First-principles data

| Formula | Symmetry | Case | measured | Method | Remark | Result |
|---|---|---|---|---|---|---|
| DyRbO₂ | R3̄m | manganese incorporated on the dysprosium sublattice | - | r2SCAN with HSE06 band edges | 4f levels left out | (+/0) donor level above the valence band 2.31 eV; (+/0) donor level below the conduction band 2.77 eV |
| Hf₃N₄ (trihafnium tetranitride) | C2/m | niobium incorporated on the hafnium sublattice, 4i site at (0.23, 0, 0.73) | - | r2SCAN with HSE06 band edges | further charges may be stable | (+/0) donor level above the valence band 1.88 eV; (+/0) donor level below the conduction band 0.00 eV |
| stannite InZn₂CuS₄ | I4̄2m | antisite copper on the zinc sublattice | - | HSE | - | (0/−) acceptor level above the valence band 0.47 eV; (0/−) acceptor level below the conduction band 1.57 eV |
| Sn₂Ag₃Ge₃P₆ | I4̄3m | interstitial hydrogen | - | HSE | - | (+/−) transition level above the valence band 0.23 eV; (+/−) transition level below the conduction band 0.27 eV |
| Li₃NbO₄ (trilithium niobate) | P2/c | antisite lithium on the niobium sublattice | - | r2SCAN with HSE06 band edges | - | (3+/2+) triple donor level above the valence band 0.33 eV |
| 3R-MoSeS | R3m | Se on Mo's site | - | HSE | - | (0/−) acceptor level above the valence band 0.52 eV; (0/−) acceptor level below the conduction band 0.85 eV; (−/2−) double acceptor level above the valence band 1.16 eV; (−/2−) double acceptor level below the conduction band 0.21 eV |
| Pd₃CaBa₂O₆ | Fmmm | interstitial hydrogen | - | HSE | further charges may be stable | (0/−) acceptor level above the valence band 2.35 eV; (0/−) acceptor level below the conduction band 0.71 eV |
| gahnite (zinc aluminate) | - | lithium incorporated on the zinc sublattice | - | DD-RSH-CAM | further charges may be stable | (+/0) donor level above the valence band 1.42 eV; (+/0) donor level below the conduction band 6.49 eV |
| CdGeN2 | I-42d | interstitial N | - | r2SCAN with HSE06 band edges | further charges may be stable | (3+/2+) triple donor level above the valence band 0.25 eV |
| alpha-germanium | - | tellurium at a substitutional site | Ge (Fd-3m): defect level below the conduction band 0.1 eV (for Te, double donor, first level), defect level below the conduction band 0.1 eV (for Te, double donor, first level, 0/+) | HSE | further charges may be stable | (2+/+) double donor level above the valence band 0.51 eV; (2+/+) double donor level below the conduction band 0.25 eV |
| α-TiY₂O₅ | - | oxygen interstitial | - | r2SCAN with HSE06 band edges | further charges may be stable | (+/0) donor level above the valence band 0.23 eV |
| CaSnO3 | R-3 | N on O's site | - | HSE | - | (0/−) acceptor level above the valence band 2.75 eV; (0/−) acceptor level below the conduction band 2.04 eV |
| amorphous O-Hf-Si (16.7 at.% Hf and 16.7 at.% Si, balance O) | - | chromium incorporated on the silicon site, site-to-site average | - | HSE | this method failed its lab check; a learned potential made the glass | (−/2−) double acceptor level above the valence band 4.46 eV; (−/2−) double acceptor level below the conduction band 1.48 eV |
| rhombohedral lanthanum aluminium oxide | R3̄c | complex of nitrogen incorporated on the oxygen sublattice and nitrogen incorporated on the oxygen sublattice | - | PBE0 | - | (4+/3+) transition level above the valence band 1.48 eV; (3+/2+) triple donor level above the valence band 2.11 eV; (2+/+) double donor level above the valence band 2.68 eV; (+/0) donor level above the valence band 2.86 eV; (0/2−) transition level above the valence band 2.97 eV |
| SnZnCu₂SeS₃ | P1 | fluorine incorporated on the sulfur sublattice, 1a site at (0.86, 0.87, 0.23) | - | HSE | - | (+/−) transition level above the valence band 0.80 eV; (+/−) transition level below the conduction band 0.36 eV |
| Ga₂CuAgTe₂Se₂ | C2 | fluorine incorporated on the selenium sublattice | - | DD-RSH-CAM | - | (+/−) transition level above the valence band 0.98 eV; (+/−) transition level below the conduction band 0.55 eV |